Computed values

## elementary step hfac* + NH$_3$* → H(hfac)* + NH$_2$* over Rh(111), Hhfac: hexafluoroacetylacetone (enol), hfac: hexafluoroacetylacetonate
rev-vdW-DF2 results
remark: not checked against measurements
reaction energy relative to isolated adsorbed species, without coadsorbate interactions: 0.20 eV

## AlPd [P2$_1$3, no. 198], (2 0 1)-oriented surface, outer planes as cut: Al/Pd/Pd/Pd at depths of 0.0/0.2/0.4/0.8 Å
r2SCAN+rVV10//rev-vdW-DF2 results
remark: not checked against measurements
surface energy σ (at mid-range chemical potentials): 2.29 J/m²

## theta-Al$_2$O$_3$, (V$_\text{Al}$–V$_\text{O}$) defect complex, charge 0, spin 1/2, on the Al site with 4 O at a mean 1.77 Å and the O site with 3 Al at a mean 1.83 Å, about Cs symmetry, nucleus: O with 4 Al at 1.81 to 2.03 Å, 2.61 Å from the atom with the most spin, mean of 2 alike
r2SCAN on HSE06 geometries results
remark: in a test radical the isotropic part was over 25% off the all-electron value
¹⁷O isotropic hyperfine coupling constant: -8.78 MHz
electron–nuclear dipolar coupling constant T for ¹⁷O (A∥ = A$_{iso}$ + 2T): -6.36 MHz

## one molybdenum atom adsorbed on the (110) surface of molybdenum already carrying 10.7 oxygen atoms per square nanometer, 1.12 nm² cell
rev-vdW-DF2 results
remark: the layer has a lower arrangement that the search missed
net Bader charge of the adsorbate: 0.69 e
adsorption-induced work function change: -0.46 eV
highest harmonic vibrational frequency of the adsorbate: 248 1/cm

## aqueous half-reaction [CrO2F4]²⁻ + 3 H⁺ + 3 e⁻ ⇌ [CrF4(OH)(H2O)]²⁻
LC-ωPBE-D3(BJ)/SMD//B3LYP-D4 with no outer waters results
remark: the same calculation in ωB97M-V/SMD missed its lab check; the method's mean absolute error on like measurements is 0.44 V
standard reduction potential E° versus the standard hydrogen electrode: 1.83 V

## tetragonal TiBaO$_3$, Ta$_\text{Ba}$ defect
HSE results
remark: the perfect host is probably unstable at 0 K; spin-orbit coupling matters here, and is left out; less sure for a partly filled d or f shell; the host's gap is unsure
E(+2/+3) - E$_{VBM}$: 3.06 eV
E$_{CBM}$ - E(+2/+3): 0.31 eV

## t-Hf$_{0.5}$Zr$_{0.5}$O$_2$ (110) slab in vacuum (P42/nmc, 6 cation layers), indexed on a 3.6 × 3.6 × 5.2 Å cell, Hf and Zr in alternate planes, at -3% biaxial strain, bare
r2SCAN+rVV10 results
remark: not checked against measurements; it may have no barrier to the lower form; only metastable
d_1,2 (cation layers numbered from the surface, mean of both surfaces): 2.643 Å
d_2,3 (cation layers numbered from the surface, mean of both surfaces): 2.590 Å
d_3,4 (cation layers numbered from the surface, mean of both surfaces): 2.576 Å

## gaseous ReBr4⁺, triplet, cation of: rhenium tetrabromide
ωB97X-D3(BJ) results
zero-point energy: 0.103 eV
smallest harmonic wavenumber: 69 1/cm
ω$_{max}$ (harmonic): 337 1/cm